Simulation summary

Compound; Symmetry; System; Theory; Remark; Result
AlN; -; boron-hydrogen pair (B_Al–H_i), charge +1, Cs symmetry; HSE06 at r²SCAN's lattice; -; "H-N bond distance at the defect site 1.009 Å; H···A distance (A = nearest acceptor faced by the defect H, here N) 2.346 Å; average distance between the defect B atom and 3 neighboring N atoms 1.524 Å"
N substituting for O in a stack of amorphous SiO2 sandwiched between Ru(0001) electrodes, with 1.1 nm⁻² of excess O; -; 1.2 Å from the electrode's outer plane at interface 1, at a site bonded to 1 Ru + 1 Si, 10.5×10¹³ per cm²; PBEsol; "one site in one model; the defect moves or rebonds away from this site; not checked against measurements"; E_form (EF = electrode Fermi level, μ referenced to molecular N2 and O2) 1.83 eV
amorphous indium gallium zinc oxide with an atomic ratio of In:Ga:Zn = 2:2:1; -; "Ga atom (with a share of the trapped electrons; neighbours O at 1.92, 1.95 and 2.05 Å; nearest metal In at 2.72 Å; 3.22 Å from the defect) at interstitial H (charge -1; as a hydroxyl; nearest metals Zn at 2.6 Å, In at 2.7 Å, In at 2.8 Å, In at 3.0 Å and Ga at 3.2 Å)"; HSE06 on r²SCAN geometries; "such values missed their lab check; a learned potential made the glass; metals trap two of the electrons, and in HSE06 such forms are almost never as stable as charge +1; includes a lasting rearrangement of the glass"; "⁷¹Ga quadrupole coupling C_Q (eQV_zz/h) -34.9 MHz; electric field gradient asymmetry parameter 0.37"
SiCH3/W(110); -; -; rev-vdW-DF2; -; "minimum adsorbate–surface Si–W distance 2.47 Å; d(C–H) in the adsorbate 1.10 Å; d(C–Si) in the adsorbate 1.88 Å"
monoclinic β-Ga2O3 (C2/m) with 4.17% of the Ga atoms replaced by Ta (1.6×10²¹ cm⁻³); -; periodic array of neutral dopants, site beside 6 O, at the undoped r2SCAN lattice, no spin-orbit coupling; LAK on r²SCAN geometries; the same calculation in HSE06 missed its lab check; calculated ΔEg on doping (host-like band edges) 0.056 eV
α-cristobalite SiO2(101) surface with 4.9 single silanol groups per nm²; -; "N atom (in C6H17HfN2O; bonded to 2 C and Hf; one of 2 alike) of the adsorbed product of the step O-Hf(NEtMe)3* + H2O → O-Hf(NEtMe)2(OH)* + HNEtMe (earlier: Hf(NEtMe)4 binds at O-H and loses NEtMe as HNEtMe), coverage 0.61 per nm²"; HSE06 ΔSCF on r²SCAN+rVV10 geometries; "not checked against measurements; the product may have lower forms"; N 1s core-level shift relative to N bonded to 2 C and one Hf in gas-phase Hf(NEtMe)4 -0.07 eV
gaseous Hf(NEt2)2; -; name: bis(diethylamido)hafnium; PBE0-D3(BJ)//ωB97X-D3(BJ); "not checked against measurements; more diffuse functions might bind the anion more"; "AEA 0.18 eV; VDE of the anion 0.27 eV"
amorphous In-Ga-Zn oxide (In:Ga:Zn = 2:1:3); -; "In atom (bonded to 5 O and 1 H; to 6 O without the defect; 2.26 Å from the defect) at an O vacancy holding one H (charge +1; as H on metal; the missing O was bonded to 2 In and 1 Zn; nearest metals Zn at 1.8 Å, In at 2.0 Å, In at 2.3 Å, In at 3.3 Å and Zn at 3.5 Å)"; r2SCAN; "such values missed their lab check, which had only other elements; a learned potential made the glass"; "¹¹⁵In nuclear quadrupole coupling constant (C_Q) 312 MHz; electric field gradient asymmetry parameter 0.57"
cubic Al; Fm-3m; Sb solute–vacancy exchange jump into a neighboring Al site, 2.83 Å jump with fractional vector 0, 0.5, 0.5; PBEsol; not checked against measurements; forward hop barrier 0.29 eV
In-doped layered hexagonal GaN (33.3% of cation sites, layers held flat); -; clamped to the wurtzite phase's (0001) plane at +2% biaxial strain, one quasi-random Ga32In16N48 cell; r²SCAN+rVV10; the same calculation in HSE06 missed its lab check; calculated E_gap (counting any defect levels) 1.38 eV
the reaction CH2CC* → CHCC* + H* on Si-terminated TaSi2(10-12); -; -; RPBE//rev-vdW-DF2; -; activation barrier relative to the adsorbed reactant 0.74 eV
wurtzite-type AlN with gallium substituted on 33.3% of the cation sites; -; stress-free, one quasi-random Al32Ga16N48 cell; HSE06; the same calculation in r2SCAN+rVV10 missed its lab check; "ion-clamped dielectric constant perpendicular to c 4.43; electronic contribution-only relative permittivity ε∞,33, 3 ∥ c 4.59"